{"formula": "amorphous InGaZnO₄ (a-InGaZnO₄)", "case": "In atom (bonded to 6 O; 3.41 Å from the defect) at interstitial H (charge -1; as a hydroxyl; nearest metals Zn at 2.6 Å, Zn at 2.7 Å, In at 2.7 Å, Ga at 3.1 Å and Ga at 3.3 Å)", "xc": "DFT-r2SCAN", "remark": "such values missed their lab check, which had only other elements; a learned potential made the glass; metals trap two of the electrons, and in HSE06 such forms are almost never as stable as charge +1; includes a lasting rearrangement of the glass", "¹¹⁵In NMR quadrupolar coupling parameter C_Q [MHz]": -138, "ηQ": 0.62}
{"formula": "amorphous In₂O₃ (a-In₂O₃)", "case": "In atom (bonded to 5 O; 3.65 Å from the defect) at an O vacancy holding one H (charge +1; as H on metal; the missing O was bonded to 3 In; nearest metals In at 2.3 Å, In at 2.7 Å, In at 2.8 Å, In at 2.8 Å and In at 3.6 Å)", "xc": "LAK on r2SCAN geometries", "remark": "such values missed their lab check, which had only other elements; a learned potential made the glass", "¹¹⁵In NMR quadrupolar coupling parameter C_Q [MHz]": 183}